Calculated properties

r2SCAN predicts that the 16 O atoms (those within 4 Å of the defect) at an O vacancy with one H 2.4 Å away (charge -1; as H on metal; the missing O was bonded to 2 In, 1 Ga and 1 Zn; the metals nearest to the vacant site are In at 1.5 Å, In at 1.8 Å, Zn at 2.6 Å, Ga at 2.9 Å and Zn at 3.7 Å) in amorphous mixed oxide of indium, gallium and zinc in the atomic proportions 5:1:3 (remark: not checked against measurements; a learned potential made the glass; it may ionize in a larger cell; metals trap two of the electrons, and in HSE06 such forms are almost never as stable as charge +1; without the cell's charged background, about 0.2 eV higher per unit of positive charge) has a mean initial-state O 1s binding-energy shift (relative to the same atoms without the defect) of -0.17 eV. PBEsol gives the band of the bend of OH bonded to two Al (the 3rd highest in wavenumber of 3 such; one mode per cell) at the reacting site before the step O-H* + Si(nPr)Cl3 → O-Si(nPr)Cl2* + HCl on hydroxylated α-Al₂O₃(0001) surface with 15.3 bridging OH groups per nm² (1.4 nm² cell) (remark: not checked against measurements; less sure, as it couples to atoms that were held; rough, from few k-points) an infrared intensity (per cell, summed over both in-plane directions) of 580 km/mol. r2SCAN predicts that a Zn atom (with a share of the trapped electrons; neighbours O at 2.03, 2.04 and 2.07 Å; nearest metal In at 2.64 Å; 5.49 Å from the defect) at interstitial H (charge -1; as a hydroxyl; nearest metals Ga at 2.6 Å, Ga at 2.7 Å, In at 2.9 Å, Ga at 3.0 Å and Ga at 3.4 Å) in InGaZnO₄ in the amorphous state (remark: such values missed their lab check; a learned potential made the glass; metals trap two of the electrons, and in HSE06 such forms are almost never as stable as charge +1; includes a lasting rearrangement of the glass) has a quadrupole coupling C_Q of ⁶⁷Zn of 19.9 MHz and a field-gradient asymmetry η of 0.43. PW6B95-D3(BJ)//ωB97X-D3(BJ) predicts that the gas-phase oxidative addition of CH₄ to Ni(PF₃)₃ to form NiH(CH₃)(PF₃)₃ (remark: the same calculation in ωB97M-V missed its lab check on transition metals' reaction enthalpies; a species has a lower, rearranged form) has a reaction enthalpy at 298 K of 90.9 kJ/mol. r2SCAN gives an O atom (bonded to 4 In; 3.83 Å from the defect) at an O vacancy with one H 2.9 Å away (charge -1; as H on metal; the missing O was bonded to 1 In and 3 Zn; the metals nearest to the vacant site are Zn at 1.5 Å, Zn at 1.6 Å, Zn at 1.9 Å, In at 2.7 Å and In at 2.9 Å) in amorphous indium zinc oxide with an atomic In:Zn ratio of 1:2 (remark: such values missed their lab check; a learned potential made the glass; metals trap two of the electrons, and in HSE06 such forms are almost never as stable as charge +1) a quadrupole coupling C_Q of ¹⁷O of -0.79 MHz and a field-gradient asymmetry η of 0.41. rev-vdW-DF2 gives the step NH₃* + O* → NH₂* + OH* on NiAl(100) with Al termination a N-H distance in the transition state (breaking bond) of 1.41 Å, a H-O distance in the transition state (forming bond) of 1.16 Å, a magnitude of the transition state's imaginary frequency (rigid slab) of 651 cm-1, a net Bader charge on the adsorbate in the transition state of -1.74 e and a zero-point correction to the forward barrier of -0.13 eV. LDA + Kubo-Greenwood on PBEsol geometries predicts that Mo randomly substituted for Ti in titanium(III) nitride (TiN) (Fm3̄m) (2.9 per 100 lattice sites, or 6% of the Ti sites, atoms at rest, averaged over directions) has a residual resistivity of 18.0 μΩ cm and a residual resistivity per defect concentration of 6.2 μΩ cm per % of sites. HSE06 ΔSCF predicts that an N atom (bonded to 1 H at 1.01 Å and 2 Si at 1.68 to 1.72 Å; 3.2 Å from the defect's centre; 5.0 Å into the amorphous Si3N4 from the other interface) at an N vacancy (charge +1; 4.2 Å into the amorphous Si3N4 from the interface) in a stack of Si₃N₄/Si(111) interface (remark: atoms' shifts narrowly missed their lab check; one small model of the interface; atoms move off their sites) has a core-level N 1s binding-energy shift (relative to the same atom without the defect) of -1.57 eV. LDA on rescaled PBEsol geometries predicts that the (100) surface of Co (Fm-3m) (unreconstructed) (remark: not checked against measurements) has a work function of 5.1 eV. As measured, Co (fcc, Fm-3m) has a work function of 5 eV. r²SCAN on r²SCAN+rVV10 geometries gives a surface Al atom (bonded to 3 N, and to C of the adsorbate; level with the adsorbate-free surface's top heavy atom) beside intact adsorbed hexafluorobutadiene on clean AlN(101̄0) (coverage 1.08 per nm²) (remark: at best metastable, as a reacted form is lower) a Bader charge of Al (ground state) of 2.37 e and a Bader charge of Al (with the core hole, counting its charge) of 2.52 e. optB86b-vdW predicts that two GaSe-type AlTe layers stacked antiparallel in the AbbA BaaB sequence (sites lettered from the bottom, anions in capitals) (remark: not checked against measurements) has a valence band maximum relative to the vacuum above of -5.204 eV and a conduction band minimum relative to the vacuum above of -3.787 eV. DD-r²SCAN gives the Ba-Ta pair (Ba_Hf–Ta_Hf) in monoclinic hafnium(IV) oxide (net spin 1 μB at charge +2 and 0 μB at charge +1) a mass-weighted displacement ΔQ between the charge states (+2/+1) of 3.67 amu^½ Å and a largest displacement of an atom between the charge states (+2/+1) of 0.21 Å.